{"formula": "clean (2×2) adatom-reconstructed Si(111) surface, with rest atoms, after uptake of 7.8 F atoms/nm²", "case": "in-plane supercell area: 1.53 nm2", "xc": "r2SCAN+rVV10", "remark": "a rebuilt layer, which a real surface needn't reach; from a provisional projection", "mean F-Si ICOHP for added fluorine bonded to 1 Si [eV]": -8.22, "mean ICOBI per F–Si bond, added F with 1 Si neighbours": 0.67}
{"formula": "shorted metal-ferroelectric-metal structure of Pca2_1 Hf0.5Zr0.5O2(001) with Ti-terminated TiN(111) as top and bottom electrodes", "case": "8 cation planes thick, ordered alloy, rock-salt TiN strained to fit the film, abrupt single-domain model, polarization counted from cubic fluorite, with Ti in place of all the outermost cations at its top interface", "xc": "PBEsol on r2SCAN+rVV10 geometries", "remark": "not checked against measurements; sensitive to spin; electrons in the film probably pin an interface's barrier", "polarisation-induced change in mean electron barrier Δφn (both interfaces, up state minus down state) [eV]": -0.06}
{"formula": "CH3 adlayer on the Ir(100) surface", "case": "periodic surface cell of 1.19 square nanometres", "xc": "rev-vdW-DF2", "remark": "at best metastable in rev-vdW-DF2; a forced packing, past saturation; lies above a mixture of thinner and denser layers in rev-vdW-DF2", "mean adsorption energy per adsorbate at 12.6 per nm² (negative values mean binding) [eV]": -1.46}
{"formula": "unmodified titanium (0001)", "case": "ordered monolayer of the amine C8H19N (R-NH2 → RNH2*, R = octyl), 5.39 molecules/nm², 2 per cell", "xc": "rev-vdW-DF2", "remark": "this kind of calculation missed its lab check; r2SCAN+rVV10's magnetism here may be an artefact; such changes were mostly too negative; without spin, though the layer may be magnetic; its size may be too small, as electrons may leak into the layer", "coating-induced work function change [eV]": -2.93}
{"formula": "baddeleyite-type hafnium dioxide", "case": "Sn-Nb pair (Sn(Hf)–Nb(Hf)), charge 0, spin 1/2, about C1 symmetry, nucleus: O with 1 Nb at 2.16 Å and 3 Hf at 2.16 to 2.26 Å, 2.16 Å from the atom with the most spin", "xc": "DD-PBE0 on HSE06 geometries", "¹⁷O isotropic hyperfine coupling constant [MHz]": 0.64, "¹⁷O dipolar hyperfine coupling T (A∥ = a_iso + 2T) [MHz]": -4.39, "eQV_zz/h at the ¹⁷O nucleus [MHz]": -1.13, "spin density integrated over the atom's Voronoi cell [electrons]": 0.038}
{"formula": "iridium dioxide (IrO2)", "sg": "P4_2/mnm", "case": "vacancy-assisted Mn migration, occupying the Ir lattice site, associated with a missing Ir atom", "xc": "r2SCAN meta-GGA", "remark": "not checked against measurements; a saddle isn't fully relaxed; a lower path may be missing; activation energies built on it missed their lab check", "3D migration barrier [eV]": 4.60, "E_saddle,max (solute hops) − E_min (solute–vacancy pair) [eV]": 3.05}
{"formula": "fluorine-terminated m-HfO2(-111) with a F surface density of 18.3 nm⁻²", "case": "top Hf atom (originally bonded to 6 F; already out on the surface, 6.3 Å from its lattice site) carrying 4 CF3COO (the surface has 4 F fewer), after surface restructuring, in a cell of 1.31 nm²", "xc": "r2SCAN+rVV10", "remark": "crowded by its periodic images; includes a rearrangement of the surface; the surface has many rebuilt forms, and lower ones may exist; the surface is metastable, as it has a lower form", "atoms-in-molecules (AIM) Bader charge of Hf [e]": 2.89, "total ligand charge by Bader partitioning [e]": -2.85, "outward relaxation of the Hf atom [Å]": -0.42, "minimum Hf-surface bond length [Å]": 2.13, "no. of Hf-surface bonds left": 2}
{"formula": "molybdenum (Mo)", "sg": "Im-3m", "case": "random distribution of F on the Mo sublattice, N_defects/N_sites = 6.0/100", "xc": "DFT (PBEsol)", "remark": "many defects may have changed form on relaxing", "density of states at the Fermi level [states/(eV atom)]": 0.63}
{"formula": "gas-phase abstraction Rh(EtCp)(chd) + F → Rh(cyclo[C(CHCH3)CHCHCHCH])(chd) + HF", "case": "chd: 1,3-cyclohexadiene", "xc": "ωB97M-V//ωB97X-D3(BJ)", "remark": "this method missed its lab check on activation energies", "activation enthalpy ΔH‡ at 298 K for the doublet pathway from isolated reactants [kJ mol⁻¹]": -147.8}
{"formula": "zirconium mononitride (ZrN)", "sg": "Fm-3m", "case": "P diffusing interstitially, in its equilibrium configuration P kicks out a host N atom and occupies its site", "xc": "r2SCAN + harmonic transition-state theory", "remark": "not checked against measurements; the small cell strains the saddle, raising its energy; most of the impurity would be trapped at vacancies, so a measured diffusivity would be lower", "log₁₀[D(100 °C)/(m² s⁻¹)]": -46.0, "log₁₀[D(400 °C)/(m² s⁻¹)]": -28.3, "log₁₀[D(800 °C)/(m² s⁻¹)]": -20.2, "apparent activation energy of the diffusion coefficient at 400 °C [eV]": 2.93, "common logarithm of the diffusion frequency factor D₀ in m²/s at 400 °C": -6.4}
{"formula": "[RuBr2(H2O)4]+ (solvent: water)", "case": "octahedral, spin multiplicity 2", "xc": "ωB97M-V/SMD//B3LYP-D4 with no outer waters", "lowest Ru–Br bond order (Wiberg)": 0.69, "maximum Ru–Br Wiberg bond index": 0.70, "lowest Ru–OH2 Wiberg bond index": 0.29, "maximum Ru–OH₂ Wiberg bond index": 0.33}
{"formula": "In_Zr in a-Ni50Zr50", "case": "mean across local environments, one per site", "xc": "r2SCAN meta-GGA", "remark": "a learned potential made the glass", "net Bader charge of In [e]": -0.28, "Bader atomic volume of In [Å^3]": 20.6, "atomic magnetic moment of In [Bohr magnetons]": 0, "nearest-neighbour distance from In [Å]": 2.60}
{"formula": "wurtzite gallium(III) nitride", "case": "In-Ca pair (In(Ga)–Ca(Ga)), charge +1, spin 1, about Cs symmetry, nucleus: Ca with 5 N at 2.19 to 2.90 Å, part of the defect, 2.26 Å from the atom with the most spin", "xc": "HSE06 hybrid DFT", "remark": "the isotropic part lacks core polarization", "smallest principal ⁴³Ca hyperfine interaction constant by absolute value [MHz]": -10.7, "Ca-43 hyperfine principal value with the intermediate modulus [MHz]": -16.9, "⁴³Ca principal hyperfine constant A3 (largest in magnitude) [MHz]": -22.7}
{"formula": "α-cristobalite SiO2(101) with 4.9 single silanols per nm²", "case": "C atom (in a molecule with no bond to the surface; bonded to 2 H, N and C; one of 2 alike) of intact adsorbed HNEt2, coverage 0.61 per nm²", "xc": "r2SCAN+rVV10", "remark": "at best metastable, as a reacted form is lower", "distance from C to its nearest bonded H neighbour [Å]": 1.09, "maximum C–H bond length [Å]": 1.10, "r(C-N) [Å]": 1.47, "C–C bond length [Å]": 1.51, "height relative to the topmost heavy atom of the surface before adsorption [Å]": 1.8}
{"formula": "Nb→Al substitution (Nb in place of Al) at the Σ3 (111)[1-10] symmetric tilt GB in CsCl-structure RhAl", "case": "areal solute density 1/0.61 nm⁻²", "xc": "DFT (PBEsol)", "remark": "not checked against measurements", "segregation energy at the most stable site, relative to a substitutional site in bulk RhAl (negative = favorable segregation) [eV]": -0.39}
{"formula": "gas-phase protolysis MoH2Cp2 + CH3CH(CH3)OH → MoH(CH3CH(CH3)O)Cp2 + H2", "xc": "ωB97X-D3(BJ)", "Mo–O internuclear separation for the new bond in the first-listed product [Å]": 2.03, "first-product Mayer bond order for the newly created Mo–O bond": 0.75, "Mo Hirshfeld charge (first product) [e]": 0.49, "H–H bond distance (new bond, second product) [Å]": 0.76, "Mayer bond order of the new H-H bond in the second product": 1.00}